First-principles data

bare Ru(0001) surface versus a methylated amorphous SiO₂ surface used to model SiOCH, with 2.8 Si-CH₃ and 1.4 OH per nm², initial uptake of (2,4-dimethylpentadienyl)(ethylcyclopentadienyl)ruthenium after the inhibitor acetic acid (100 Pa; a layer with a one-molecule gap in each cell wherever it stays, which leaves SiOCH with none), precursor partial pressure 10 Pa by transition-state theory on r2SCAN+rVV10 (no better than guessing on published processes) (remark: this method missed its lab check on sticking probabilities; first steps on ideal surfaces, not a film's selectivity; one patch of a glass that a learned potential made; the slab may have a lower form; this approach missed its lab check on selectivity; uptake on Ru(0001) is rough; uptake on SiOCH may be too low) → log10 of the uptake rate on Ru(0001) over that on SiOCH (250 °C) -3.3, log10 of the uptake rate on Ru(0001) over that on SiOCH (350 °C) -3.3